| formula | symmetry | case | functional | remark | result | expt. |
|---|---|---|---|---|---|---|
| Zr$_3$Nb$_2$TiN$_6$ | P3m1, No. 156 | - | r²SCAN | - | crystallographic density D$_x$ 7.337 g/cm3; mean nearest-neighbour (NN) spacing 2.218 Å; cell parameter a 3.073 Å; lattice parameter c 16.36 Å; mean distance between the titanium site and the 6 closest atoms 2.186 Å | - |
| BaGeTeO6 | P-6c2 | - | vdW-DF2 | - | volume per atom 16 A^3/atom | - |
| V$_3$Cr$_2$ | Fmmm, No. 69 | - | HSE | doubtful: it relaxed to a cell whose proportions differ from the given one's by over 8% | calculated band gap 0.0 eV | - |
| Cu$_2$HgSnS$_4$ | I$\bar{4}$2m, No. 121 | -1.6% uniaxial strain along [100] | MACE-MPA-0 (machine-learned potential) | - | volume per atom 22 A^3/atom | - |
| InGa$_4$P$_2$As$_3$ | R3m, No. 160 | +2.4% biaxial strain in the (0001) plane | HSE | - | strain perpendicular to the (0001) plane -1.035 % | - |
| Cd5SSe4 | R3m | - | optB86b-vdW | - | calculated lowest direct bandgap 0.475 eV | - |
| Sr2Mn2OS2F2 | I4/mmm | - | r²SCAN+rVV10 | - | net spin moment 0.0 μB/atom | - |
| ordered In$_{0.75}$Ga$_{0.25}$N | I$\bar{4}$2m, No. 121 | +2% biaxial strain in the (001) plane | r²SCAN | - | strain energy per atom 5.340 meV per atom; average of the two in-plane principal stresses (tension taken as positive) 2.999 GPa | - |
| Y2RhGe | Amm2 | on the lattice of Y2AuGe | LDA | - | density of states within about 0.2 eV of the Fermi energy 0.816 states/eV per atom; average band velocity magnitude at E$_F$ 2.874 10⁵ m/s | - |
| TaN | I41md | +0.8% biaxial strain in the (001) plane | r²SCAN | - | cell parameter a 2.929 Å; lattice parameter c 10.22 Å; crystallographic density D$_x$ 14.77 g/cm3; mean nearest-neighbour (NN) spacing 2.232 Å; shortest Ta–neighbor distance in the first coordination shell 2.232 Å; maximum first-shell Ta–neighbour separation r$_{max}$ 2.261 Å | unstrained TaN (hexagonal, P-62m): density = 14.36 g/cm³ (theoretical density) |
| ordered PtSe$_{1.5}$S$_{0.5}$ | P2/m, No. 10 | - | r²SCAN+D3(BJ) | - | volume per atom 21 A^3/atom | - |
| PtAuCuZn | Pmmm | - | rMS-RPBEl | - | E$_f$ -0.3 eV atom⁻¹ | - |
| Zr$_4$RuRh | P4/mmm, No. 123 | - | r²SCAN+SOC | - | density of states within about 0.4 eV of the Fermi energy 0.801 states/eV per atom | - |
| TiLi₂I₆ | R3̄ | - | RS-DDH | - | calculated lowest direct bandgap 2.046 eV | - |
| tetragonal AgGaS$_2$ | - | - | AM05 | - | calculated band gap 1.3 eV | band gap = 2.7 eV (300 K, thermal gap) |
| YAu2Si2 | I4/mmm | - | BEEF-vdW | - | E$_f$ -0.5 eV atom⁻¹ | - |
| VRuCu$_2$ | P4/mmm, No. 123 | - | SOGGA | - | elastic constant C$_{13}$ 168.6 GPa; elastic constant C$_{33}$ 305.1 GPa; elastic constant C$_{44}$ 132.5 GPa; ν (Hill average) 0.347 | - |
| PtAl$_4$Si | R$\bar{3}$m, No. 166 | - | LDA | doubtful: it includes the strain energy of another functional's geometry | E$_f$ -0.5 eV atom⁻¹ | - |
| Ga2Al2In3P7 | Imm2 | - | SevenNet-0 (machine-learned potential) | - | volume per atom 23 A^3/atom | - |
| ordered Si$_{0.5}$Ge$_{0.5}$ | P2$_1$, No. 4 | - | PET-MAD-S 1.6 (machine-learned potential) | - | volume per atom 19 A^3/atom | - |
| LiYCl$_4$ | C2/m, No. 12 | +2% uniaxial strain along [010] | r²SCAN+D3(BJ) | - | minimum optical phonon frequency ω$_{min}$ at the Γ point (imaginary modes negative) 70.28 cm-1 | - |
| Ga$_6$PAs$_5$ | C222, No. 21 | - | LDA | - | hole effective mass (harmonic mean over directions) 0.091 m_0 | - |
| PdBaGeSi₂ | I4mm | - | SevenNet-l3i5 (machine-learned potential) | without LO-TO splitting | top zone-centre optical mode 277 cm-1 | - |
| BaSrFe$_2$N$_6$ | Fm$\bar{3}$m, No. 225 | - | r²SCAN | doubtful; without LO-TO splitting | top zone-centre optical mode 561 cm-1 | - |
| Ba2BeN2 | I4/mmm | +0.75% uniaxial strain along [100] | revTPSS | - | calculated lowest direct bandgap 0.830 eV | - |
| Sr$_3$SbBr$_3$ | Pm$\bar{3}$m, No. 221 | - | HSE | - | E$_f$ -2.0 eV atom⁻¹ | - |
| HfZrPtSe$_3$STe$_2$ | Cm, No. 8 | - | BEEF-vdW | - | volume per atom 28 A^3/atom | - |
| CsScCdF$_6$ | P312, No. 149 | - | HSE | - | B$_0$ 26 GPa | - |
| Nb₄C₂SeSTe₂ | No. 8 | (100) biaxial strain, ε = +1% | r²SCAN+D3(BJ) | - | volume per atom 18 A^3/atom | - |
| SnHfTa2S8 | P2/m | - | r²SCAN+D3(BJ) | - | minimum optical phonon frequency ω$_{min}$ at the Γ point (imaginary modes negative) 24.83 cm-1 | - |
| Ca$_2$HfZrSbP$_3$ | Pm, No. 6 | - | r²SCAN | - | shortest Hf–neighbor distance in the first coordination shell 2.617 Å; maximum first-shell Hf–neighbour separation r$_{max}$ 2.883 Å | - |
| Ti$_4$InSnC$_2$ | P$\bar{6}$m2, No. 187 | - | PET-MAD-S 1.6 (machine-learned potential) | - | B$_0$ 122 GPa | - |